First-principles data

Compound; System; Method; Remark; Result
CuAlP₂S₆ (monolayer, CuInP₂S₆-type); lowest-energy configuration from a 2 × 1 cell search at the polar-phase lattice constants, P1; r2SCAN+rVV10; "not checked against measurements; only roughly relaxed, and may have returned to the polar or another known form"; "energy relative to the polar form 62 meV per 10-atom cell; magnitude of the electrostatic potential step across it 0.32 V; thickness between its outer atomic planes 3.36 Å"
CuYP₂S₆ (monolayer, CuInP₂S₆-type); undistorted form, lattice and atoms fully relaxed; r2SCAN+rVV10; not checked against measurements; energy relative to the polar form 172.07 meV per 10-atom cell
CuBiP₂S₆ (monolayer, CuInP₂S₆-type); antipolar phase with polarization reversed in every other row of cells, on the polar lattice; LDA; not checked against measurements; energy relative to the polar form -35.5 meV per 10-atom cell